HSE06+D3 run on RbBrCl₂ (space group P6₃/mmc, #194) finished: computed smallest direct gap = 3.68 eV, computed band gap with SOC = 3.53 eV, mass per unit volume = 3.33 g/cc, decomposition energy (negative if stable) = 111 meV per atom
AMSET without the carriers' screening of phonons (r2SCAN's bands fitted to HSE06's, with spin-orbit coupling) run on AlLa₃Te₆ (space group Cmc2₁, #36), temperature: 900, bands: hse06, carriers: holes, doping: 19 finished: μp at 900 K from AMSET = 2 cm2/V·s, hole drift mobility along the second-best axis at T = 900 K from AMSET = 2 cm2/V·s, relative contribution of polar optical phonons to hole scattering in the pure crystal at 900 K = 95 %, hole POP scattering rate at 900 K (undoped crystal) = 402.8 per ps, hole mobility at p = 10¹⁹ cm⁻³ and 900 K (AMSET) = 2 cm2/V·s, p-type conductivity at p = 10¹⁹ cm⁻³ and 900 K (AMSET) = 4 S/cm
r2SCAN run on Mg6Pd3Sn (space group P-3m1) finished: r2SCAN electron-phonon resistivity at 300 K in the lowest-resistivity direction = 11.76 micro-ohm cm
HSE06 with spin-orbit coupling where it matters run on ottemannite Sn₂S₃, carriers: electrons finished: CBM effective mass = 0.62 m_0
r2SCAN+rVV10 run on NaYSnTe3 (space group Imm2) finished: shear modulus G = 22 GPa, tensile modulus = 55 GPa
r2SCAN run on PdPtBe2 (space group Fm-3m) finished: mass per unit volume = 11.81 g/cc, decomposition energy (negative if stable) = -8 meV per atom, E_coh = 5.03 eV/atom, electronic DOS g(EF) = 0.33 per eV per atom
PBEsol run on DyScHfRu3 (space group P4mm) finished: heat of formation = -0.52 eV/atom
r2SCAN+DMFT at 600 K with a fixed double counting run on MnGe5Te6Se (space group R3m), double counting: fixed, bands: r2scan, kelvin: 600 finished: relative change in ρ at one-tenth of the assumed scattering rate = 51 %
Boltzmann equation in r2SCAN run on Y₃Gd₅O₁₂ (space group I2₁2₁2₁, #24) finished: off-diagonal share of the lattice thermal conductivity at 300 K from r2SCAN Boltzmann transport = 5.79 %, r2SCAN Boltzmann-equation mean phonon linewidth relative to frequency at 300 K = 1.48 %
r2SCAN+rVV10 run on SnIn₂ZnP₄ (space group Pmn2₁, #31) finished: incompressibility = 73 GPa
r2SCAN run on BiLa₂Li₃Te₂O₁₂ (space group I4₁22, #98) finished: heat of formation = -2.19 eV/atom
r2SCAN, with independent particles run on PdFeP (space group Pnma, #62) finished: film extinction coefficient at 193 nm = 1.83, film n at 193 nm = 2.14
r2SCAN run on BiMgLa₂ (space group Fm3̄m, #225) finished: cell volume per atom = 31.9 Å3/atom
r2SCAN run on Zn₅SeS₄ (space group I4̄m2, #119), (001) facet finished: γ_surf = 0.71 J m⁻²
r2SCAN run on Mg₄O (space group R3̄m, #166) finished: heat of formation = -0.99 eV/atom
r2SCAN+rVV10 run on PbLi₂TeO₆ (space group R3, #146) finished: shear modulus G = 76 GPa, tensile modulus = 189 GPa
strained cells' levels (r2SCAN, without spin-orbit coupling) run on InSnAsSe (space group R3m), temperature: 300, bands: hse06, carriers: electrons, doping: 19 finished: electron deformation potential = 1.6 eV
a calculation of the electrons' pair interaction (RPA screening on LDA's bands, with Morel-Anderson retardation) run on ScTiNi2 (space group P4/mmm) finished: Morel–Anderson pseudopotential for 25 meV phonons = 0.13
r2SCAN run on Ni4SiB (space group P-6), (11-20) surface, no spin finished: γ_surf = 2.33 J m⁻²
r2SCAN+U run on VTiSiO₆ (space group P4₂nm, #102) finished: largest site-resolved magnetic moment = 0.81 μ_B, saturation magnetisation μ_0M_s = 0.00 T, energy by which FM order is favored over the best competing order = -2.2 meV per magnetic atom
r2SCAN+rVV10 run on Bi2TeS2 (space group R-3m) finished: cell volume per atom = 28.9 Å3/atom
r2SCAN run on ZrHf₂GeO₈ (space group I4̄2m, #121) (remark: without LO-TO splitting) finished: ω_max(Γ) = 768 cm⁻¹
r2SCAN run on Cs₈O (space group I4/m, #87) finished: mass per unit volume = 1.95 g/cc, decomposition energy (negative if stable) = 87 meV per atom, E_coh = 1.24 eV/atom, electronic DOS g(EF) = 0.79 per eV per atom
r2SCAN run on Ni₃Pa (space group P6₃/mmc, #194) finished: shear modulus G = 52 GPa, tensile modulus = 142 GPa